DFT results

When the (110) surface of Heusler Ni<sub>2</sub>MnSn (Fm-3m, no. 225) (film 8.4 angstroms in thickness) is calculated with PBE, the net magnetization is 1.09 μB/atom.

When rhombohedral BeGeAs<sub>2</sub> (R3m, no. 160) is calculated with PET-OMAD-S (machine-learned potential), the average volume per atom is 19.6 Å³ per atom.

We ran r²SCAN on the (101) surface of tetragonal Sm<sub>2</sub>O<sub>2</sub>Te (I4/mmm, no. 139) (film 3.8 angstroms in thickness) and found that its net magnetization is 2.00 μB/atom.

When a sheet of Sn3Se2S4 (P-1) (1 layer) is calculated with HSE06@PBE, the E<sub>vac</sub> − E<sub>CBM</sub> is 4.99 eV.

We ran PBEsol on tetragonal NbC (I4/mmm, no. 139) ((001) biaxial strain, ε<sub>∥</sub> = +1.6%) and found that its electronic density of states near the Fermi level (within about 0.4 eV) is 0.376 states/eV per atom.

When neutral antisite C on the Si sublattice in hexagonal MoSiC<sub>2</sub> (P6<sub>3</sub>mc, no. 186) (32-atom supercell) is calculated with LDA, the electronic density of states near the Fermi level (within about 0.4 eV) is 0.526 states/eV per atom.

When In substituting for Pb in Pb2ZrTiO6 (Pmm2) (1 in 8) is calculated with PBEsol, the substitution energy is 1.13 eV.

We ran PBE on the (11-20) surface of InGaNAs (P3m1) (7.6 Å film) and found that its ⟨d<sub>NN</sub>⟩ is 2.097 Å, its film thickness (nucleus to nucleus) is 6.845 Å and its shortest interatomic distance d<sub>min</sub> is 1.857 Å.

When the (110) surface of tetragonal Ti<sub>4</sub>AgCu (P4/mmm, no. 123) (film 4.1 angstroms in thickness) is calculated with PBEsol, the ⟨d<sub>NN</sub>⟩ is 2.566 Å, the film thickness (nucleus to nucleus) is 1.947 Å and the shortest interatomic distance d<sub>min</sub> is 2.469 Å.

Experimentally, HfO2 (phase not stated) has an electron affinity of 2.7 eV. We ran HSE06@PBE on the (100) surface of orthorhombic HfO<sub>2</sub> (Pca2<sub>1</sub>, no. 29) (film 7.9 angstroms in thickness) and found that its E<sub>vac</sub> − E<sub>CBM</sub> is 2.46 eV.

We ran HSE06@PBE on V_Te^{0} (site 2 of 2) in Mo2SSeTe2 (P3m1) (supercell of 24 atoms) and found that its calculated largest spacing between adjacent energy levels near the Fermi level is 0.683 eV and its calculated ε(lowest unoccupied) − ε(highest occupied) is 0.683 eV.

We ran HSE06@PBE on a freestanding sheet of rhombohedral InB<sub>2</sub>N<sub>3</sub> (R-3c, no. 167) (3L) and found that its E<sub>vac</sub> − E<sub>CBM</sub> is 3.00 eV.